{"formula": "CH₃C(CH₂)NCHC* dissociation to CH₂C(CH₂)NCHC* + H* on Ni-terminated δ-Ni₂Si(100) (cell axes ordered b < a < c)", "xc": "rev-vdW-DF2", "remark": "not checked against measurements; the surface itself rearranges", "reaction energy (each species adsorbed separately) [eV]": 0.32}
{"formula": "reaction Ti(N(CH3)2)Cl2* → Ti(N(CH3)2)Cl* + Cl* on Al-terminated γ-TiAl(110)", "xc": "optB88-vdW//rev-vdW-DF2", "remark": "this method puts whole depositions too far uphill", "reaction energy (each species adsorbed separately) [eV]": 0.45}
{"formula": "amorphous Si3N4 with 4.3 NH2 and 4.3 NH per nm²", "case": "reaction N-[C4H8O]* + HfI4 → N-HfI3* + [C4H8O]I* at a full inhibitor layer of butanal (bound by butanal → C4H8O*; 0.9 per nm²), 1.16 nm² cell", "xc": "r²SCAN+rVV10", "remark": "not checked against measurements; its edge-sharing tetrahedra may be unusually reactive; one patch of a glass that a learned potential made; the slab has a lower form", "reaction energy (from the separated reactants to the adsorbed products) [eV]": -1.59}
{"formula": "amorphous SiO₂ surface bearing 4.1 OH groups per nm²", "case": "reaction [CHO2]* + Ru(EtCp)2 → EtCp* + [CHO2]Ru(EtCp) (Ru(EtCp)2 = bis(ethylcyclopentadienyl)ruthenium) at a full inhibitor layer of HCOOH (bound by HCOOH + OH* → CHO2* + H2O; 4.1 per nm²), 1.45 nm² surface unit cell", "xc": "rev-vdW-DF2//r²SCAN+rVV10", "remark": "not checked against measurements; one patch of a glass that a learned potential made; the slab has a lower form", "reaction energy (from the separated reactants to the adsorbed products) [eV]": 1.40, "reaction energy (from the separated reactants to the separated products) [eV]": 2.46}